tetragonal Be2 C3 Si2 (space group P4$_{2}$/nmc, tetragonal) | r2SCAN+rVV10 | density 2.98 g/cm³ | energy above competing phases 133 meV/atom | cohesive energy 5.97 eV/atom
Li12Mg3Hf2Zr7N18 (space group Cm) | r2SCAN | density 5.10 g/cm³ | energy above competing phases 67 meV/atom | cohesive energy 5.22 eV/atom